| Formula | Space group | Case | Method | Calculated smallest direct gap [eV] |
|---|---|---|---|---|
| In6GaN7 | R3, #146 | - | B3PW91 | 1.034 |
| Sc3Ga2Al3P8 | Cmm2, #35 | ε_biax = -0.8% in the (001) plane | r²SCAN | 1.120 |